ZnGaAsS (R3m) was studied in r²SCAN, where its phonon thermal conductivity κph in the direction where it is highest, from the Boltzmann equation with r2SCAN at room temperature equals 20.41 W m-1 K-1.
BaBi₂O₆ (P-31m) was studied in r2SCANh (remark: without LO-TO splitting), where its highest-frequency Γ mode without LO–TO splitting equals 591 cm⁻¹.
SrGa₂Te₄ (Cccm) was studied in r2SCAN+rVV10, where its bulk modulus equals 28 GPa.
Ti₄SiN₃ (10-12) (P6₃/mmc) was studied in r²SCAN, where its surface energy equals 1.95 J m⁻².
Within HSE, Fe₂Al₄O₉ (P-3c1) is found to have a calculated VBM–CBM gap of 3.87 eV.
Within Boltzmann equation in r2SCAN, Cu₂ZnSiSe₄ (Pmn2₁) is found to have a fraction of the phonon thermal conductivity carried by interband tunneling at room temperature (r2SCAN BTE) of 3.00 %, a max-to-min anisotropy ratio of the phonon thermal conductivity at room temperature from r²SCAN BTE calculations of 1.28, a worst-direction phonon thermal conductivity kph at room temperature (Boltzmann transport, r2SCAN) of 4.22 W m-1 K-1, an average phonon broadening relative to mode frequency at room temperature from the BTE with the r2SCAN functional of 2.10 % and a mean phonon thermal conductivity at room temperature calculated with the r2SCAN functional of 4.88 W m-1 K-1.
ZrTa₂B₄ (Immm) (compare: mixture) was studied in LDA, where its calculated LDA band gap equals 0.00 eV.
KGdTe2 (R-3m) was studied in r²SCAN, where its bulk modulus equals 29 GPa.
CaAg₂GeS₄ (P-42m) (temperature: 600, carriers: electrons, doping: 19) was studied in r2SCAN's bands with HSE06's correction to the gap (with spin-orbit coupling), where its calculated fundamental gap including spin–orbit effects equals 1.89 eV.
Within HSE, Ag2CdZn3Ga2S8 (P1) is found to have a calculated VBM–CBM gap of 2.67 eV.
Within Boltzmann equation in r2SCAN+U, LaMoO3 (Pnma) (temperature: 300) (remark: without scattering by spins) is found to have an average lattice thermal conductivity at room temperature (r2SCAN+U) of 5.26 W m-1 K-1, a r2SCAN+U BTE phonon thermal conductivity κph in the direction of poorest heat conduction at room temperature of 5.05 W m-1 K-1 and a ratio of maximum to minimum directional lattice thermal conductivity at room temperature from the Boltzmann transport equation with r2SCAN+U of 1.08.
Measurements on ZrO2 (Fm-3m) find a band gap of 5.8 eV (cubic fluorite, indirect). cubic ZrO₂ was studied in HSE, where its calculated VBM–CBM gap equals 5.00 eV.
Within r²SCAN, NaAu4Ga2 (P21/c) is found to have a formation energy of -0.30 eV per atom.
Y3Al5O12 (Ia-3d) (temperature: 300, mass of: Y, mass: 45.0) was studied in Boltzmann equation in PET-MAD, on a structure that the potential relaxed and DFT didn't, with Y's mass set to 45, where its proportion of lattice thermal conductivity due to intermode tunnelling at room temperature (Boltzmann transport, ML interatomic potential, modified mass for one element) equals 12.65 %, its relative contribution of four-phonon processes to the scattering of heat-carrying modes at room temperature, from the Boltzmann transport equation with a machine-learned potential and one element's atomic mass modified equals 1.9 %, its phonon mean free path at 50% cumulative lattice thermal conductivity at room temperature (BTE, machine-learning potential, one element's mass changed) equals 87.2 nm, its phonon BTE thermal conductivity in the a direction at room temperature from an ML potential with a modified mass for one atomic species equals 12.15 W m-1 K-1, its b-axis lattice thermal conductivity κ_lat at room temperature with mass substitution on one element (machine-learned interatomic potential, phonon BTE) equals 12.15 W m-1 K-1 and its c-axis lattice thermal conductivity κl at room temperature from Boltzmann transport with a machine-learning force field (MLFF) and a modified mass for one atomic species equals 12.15 W m-1 K-1.
Within Boltzmann equation in the hybrid HSE06, ZnTiF₆ (R-3) (remark: relaxed again to a volume 11% larger than its try's) is found to have a HSE06 BTE fraction of phonon thermal conductivity arising from intermode tunneling at room temperature of 24.14 %, a κL,max/κL,min (HSE06, 300 K) of 1.13, a smallest eigenvalue of the HSE06 κl tensor at room temperature of 1.95 W m-1 K-1, an average frequency-normalised phonon broadening at room temperature at the HSE06 level of 6.3 % and a mean phonon thermal conductivity at room temperature from Boltzmann transport with the HSE06 hybrid functional of 2.04 W m-1 K-1.
Ba₂Cd₂As₃ (C2/m) was studied in r2SCAN+rVV10, where its formation energy equals -0.97 eV per atom.